compound  space group  system  method  remark  result
Sc2InGaN4  P3m1  +1.6% uniaxial strain parallel to [0001]  HSE06 hybrid DFT  -  theoretical VBM–CBM gap 2.42 eV
Mg2Cd3SeS4  Cm  -  WC  doubtful: it includes the strain energy of another functional's geometry  mixing enthalpy with respect to Cm Mg2Cd3Se5 and Cm Mg2Cd3S5 10.82 meV atom⁻¹
MgZnSn  P63mc  -  r2SCAN meta-GGA  -  heat of formation -0.08 eV/atom
YSeF  P63mc  -  DSH  -  theoretical min. direct gap 4.507 eV